Simulation summary

formula; space group; functional; result; experimental value
beta-zinc diphosphide; -; DFT (r2SCAN); "density 3.59 g/cm³; energy above competing phases -121 meV/atom; cohesive energy 3.08 eV/atom"; density 3.55 g/cm³ (β, monoclinic)
LuMnPb2; Pbam; DFT (r2SCAN); "density 11.16 g/cm³; energy above competing phases 40 meV/atom; cohesive energy 3.52 eV/atom; states at Fermi level 0.48 per eV per atom"; -
InGeTe; R-3m; DFT (r2SCAN); "density 5.41 g/cm³; energy above competing phases 40 meV/atom; cohesive energy 3.13 eV/atom; states at Fermi level 0.01 per eV per atom"; -
BaMoTeO5F2; P21/c; DFT (r2SCAN); "density 5.20 g/cm³; energy above competing phases -15 meV/atom; cohesive energy 5.02 eV/atom"; -
CaGeF6; R-3; DFT (r2SCAN); "density 3.28 g/cm³; energy above competing phases -38 meV/atom; cohesive energy 4.71 eV/atom"; -
PdSeI; P42/mmc; r2SCAN+rVV10; "density 6.53 g/cm³; energy above competing phases -6 meV/atom; cohesive energy 3.15 eV/atom; states at Fermi level 0.28 per eV per atom"; -
Ba2ZnN2; I4/mmm; DFT (r2SCAN); "density 5.43 g/cm³; energy above competing phases -51 meV/atom; cohesive energy 3.63 eV/atom"; -
ZnAlSbTe; Pmn21; DFT (r2SCAN); "density 4.89 g/cm³; energy above competing phases 9 meV/atom; cohesive energy 2.88 eV/atom"; -
Na7Al3O8; P-1; r2SCAN+rVV10; "density 2.71 g/cm³; energy above competing phases -10 meV/atom; cohesive energy 4.73 eV/atom"; -
In2Te; P-3m1; r2SCAN+rVV10; "density 6.56 g/cm³; energy above competing phases 24 meV/atom; cohesive energy 2.87 eV/atom; states at Fermi level 0.32 per eV per atom"; In2Te (phase not stated): density 6.47 g/cm³
CrB-type calcium monosilicide; Cmcm; DFT (r2SCAN); "density 2.39 g/cm³; cohesive energy 3.98 eV/atom; states at Fermi level 0.368 per eV per atom"; density 2.39 g/cm³ (orthorhombic, 298 K)
K5Te3; I4/m; DFT (r2SCAN); "density 3.15 g/cm³; energy above competing phases -4 meV/atom; cohesive energy 2.56 eV/atom"; -
Ta3Se2; I4/mmm; r2SCAN+rVV10; "density 12.00 g/cm³; energy above competing phases 37 meV/atom; cohesive energy 6.67 eV/atom; states at Fermi level 0.35 per eV per atom"; -
MgOsO4; Cmmm; DFT (r2SCAN); "density 7.12 g/cm³; energy above competing phases 5 meV/atom; cohesive energy 5.26 eV/atom"; -
YTi2O5; Pmn21; r2SCAN+U; "density 4.30 g/cm³; energy above competing phases 71 meV/atom"; -
sodium cuprate(III) (NaCuO2); Cmcm; r2SCAN+U; "density 3.82 g/cm³; energy above competing phases 12 meV/atom"; -
LiMgN; F-43m; DFT (r2SCAN); "density 2.46 g/cm³; energy above competing phases -66 meV/atom; cohesive energy 3.47 eV/atom"; LiMgN (antifluorite type): density 2.41 g/cm³
LiPtAl2; Fm-3m; DFT (PBEsol); "density 7.73 g/cm³; energy above competing phases -17 meV/atom; states at Fermi level 0.24 per eV per atom"; -
Fe5Ni3; Cmmm; DFT (r2SCAN); "density 8.26 g/cm³; energy above competing phases 37 meV/atom; cohesive energy 4.71 eV/atom; states at Fermi level 0.65 per eV per atom"; -
GeSiSe3; C2/m; optB86b-vdW; "density 4.51 g/cm³; energy above competing phases 49 meV/atom"; -
Mn3Al; I4/mmm; DFT (r2SCAN); "density 5.94 g/cm³; energy above competing phases -24 meV/atom; cohesive energy 3.51 eV/atom; states at Fermi level 0.54 per eV per atom"; -
LiV3O6; P1; r2SCAN+U+rVV10; "density 4.38 g/cm³; energy above competing phases 31 meV/atom"; -
Sr2CuGaO3S; P4/nmm; DFT (r2SCAN); "density 5.50 g/cm³; energy above competing phases 15 meV/atom; cohesive energy 4.94 eV/atom"; -
InSbS3; P21/m; r2SCAN+rVV10; "density 4.59 g/cm³; energy above competing phases 44 meV/atom; cohesive energy 3.43 eV/atom"; -
Fe17O18; P-1; hybrid DFT (HSE06); "density 5.71 g/cm³; energy above competing phases 46 meV/atom"; -
SeI2; P42/mnm; optB86b-vdW; "density 4.55 g/cm³; energy above competing phases 111 meV/atom"; -
Bi3IrO7; Cmcm; DFT (r2SCAN); "density 10.03 g/cm³; energy above competing phases 32 meV/atom; cohesive energy 4.22 eV/atom; states at Fermi level 0.26 per eV per atom"; -
LaHf3N4; P63/mmc; DFT (r2SCAN); "density 11.73 g/cm³; energy above competing phases 43 meV/atom; cohesive energy 7.09 eV/atom; states at Fermi level 0.30 per eV per atom"; -
NaCuSe2; Pnnm; DFT (r2SCAN); "density 4.49 g/cm³; energy above competing phases 11 meV/atom; cohesive energy 3.11 eV/atom"; -
TlCu2Se2S; Cmc21; DFT (r2SCAN); "density 6.41 g/cm³; energy above competing phases 18 meV/atom; cohesive energy 3.26 eV/atom; states at Fermi level 0.44 per eV per atom"; -
Mn2InSn; I4mm; DFT (r2SCAN); "density 7.18 g/cm³; energy above competing phases 9 meV/atom; cohesive energy 3.08 eV/atom; states at Fermi level 0.26 per eV per atom"; -
α-calcium nitride; -; DFT (r2SCAN); "density 2.66 g/cm³; energy above competing phases -63 meV/atom; cohesive energy 4.12 eV/atom"; density 2.64 g/cm³ (cubic)